Computed values

At the HSE06 hybrid DFT level, a missing Si atom near the SiO<sub>2</sub>/4H-SiC(1-100) interface (at a depth of 2.1 Å in the 4H-SiC from interface 2, site bound to 4 C) (remark: one site in one model; the defect moves or rebonds away from this site; this method missed its lab check) shows an isotropic C-13 hyperfine coupling of the atom with the most spin (charge state +1) of 98.6 MHz.
According to HSE06 hybrid DFT, defect complex of C_O and F near the interface of amorphous SiO<sub>2</sub> on amorphous InGaZnO<sub>4</sub> (in the amorphous InGaZnO<sub>4</sub>, 1.7 Å away from interface 1) (remark: one site in one model; this method missed its lab check) has an isotropic C-13 hyperfine coupling of the atom with the most spin (charge state +2) of 110.3 MHz.